Computed values

r2SCAN+U run on Li₂MnHfO₄ in I4̄m2 finished: max. atomic moment = 4.14 Bohr magnetons, magnetisation μ0M = 0.00 T, energy of the lowest non-ferromagnetic order relative to the ferromagnetic state = -47 meV per magnetic atom
r2SCAN+U run on GeWO₄ in Cmmm finished: rigidity modulus = 110 GPa, Young's modulus (Y) = 291 GPa